Calculated properties

Crystal; Space group; Case; Theory; Remark; Ionization energy [eV]
mixed-valence perovskite AuCsBr3; -; (1 0 0) face, thickness t = 3.8 Å; WC; -; 5.49
NaTl2AlF6; Fm-3m; (110) surface, 5.9 Å film; r²SCAN+rVV10; -; 7.14
zinc tungsten oxide; P2_1/c, No. 14; (0 1 0) face, thickness t = 7.0 Å; HSE06; -; 8.36
Bi2ZnF12; -; neutral vacant Bi site in a sheet, cell size N_atoms = 30; BEEF-vdW; doubtful; 10.06
SnCdK2S4; I-4, No. 82; (1 0 0) face, thickness t = 14.5 Å; LDA; -; 5.57
Zn4CdSeTe4; R3m, No. 160; (11-20) face, thickness t = 8.6 Å; PBEsol+D3(BJ); -; 5.35
SnBa2Te3; C2/c, No. 15; (0 0 1) face, thickness t = 4.5 Å; r2SCAN; -; 3.98
AlVO3; P2_1/m, No. 11; (1 0 0) face, thickness t = 4.9 Å; r²SCAN+D3(BJ); not the ground state; 4.77